Computed values

monoclinic HfO2, V_{O}-W_{Hf} complex, O site in a shell of 4 Hf, mean radius 2.20 Å, charge states 0 and -1 with net moments of 2 μB and 3 μB respectively, the -1 state being metastable by DFT (r2SCAN) (remark: the host also self-traps holes; such values missed their lab check) => emission width at 0 K (hole capture at charge -1) 0.45 eV
Si, Sb_{Si}-As_{Si} complex, μ_tot(q = +2) = 0 μB, μ_tot(q = +1) = 1 μB by DD-r2SCAN (remark: the pair isn't bound at some charges; such values missed their lab check) => emission width at 0 K (electron capture at charge +2) 0.06 eV, emission width at 0 K (hole capture at charge +1) 0.13 eV
β-Si3N4, H_{i}-O_{N} complex, N site in a shell of 3 Si, mean radius 1.74 Å, charge states -2 and -3 with net moments of 0 μB and 1 μB respectively, the -2 state being metastable by DD-r2SCAN (remark: it has rearranged away from the named sites; one charge is never the lowest (negative U); the pair isn't bound at some charges; such values missed their lab check) => emission width at 0 K (hole capture at charge -3) 0.59 eV
4H-SiC, V_{Si}-Cl_{C} complex, hk configuration, C(h) and Si(k) sites, total magnetic moment 1 μ_B for q = 0 and 0 μ_B for q = -1 by DFT (r2SCAN) (remark: such values missed their lab check) => emission width at 0 K (electron capture at charge 0) 0.39 eV, emission width at 0 K (hole capture at charge -1) 0.31 eV
AlN, V_{N}-Si_{Al} complex, total magnetic moment 1 μB for q = +3 and 0 μB for q = +2, metastable configuration at q = +3 by HISS (remark: one charge is never the lowest (negative U); the pair isn't bound at some charges; such values missed their lab check) => emission width at 0 K (electron capture at charge +3) 0.56 eV